First-principles data

near-interface O vacancy with both H and F added, for a-Al2O3 on a-InGaZn4O7, z = 0.1 Å into amorphous Al2O3, with z = 0 at interface 1 by DFT (r2SCAN) (remark: one site in one model; shallow levels aren't counted) -> stable charge across the gap of amorphous InGaZn4O7 2 e
an O vacancy near the interface of amorphous HfO2 on amorphous InGaZn4O7, 0.8 Å into the amorphous HfO2 from interface 2, at a site bonded to 3 Hf by HISS (remark: one site in one model; shallow levels aren't counted; the defect moves or rebonds away from this site; a lower structure may be missing) -> stable charge across the gap of amorphous InGaZn4O7 2 e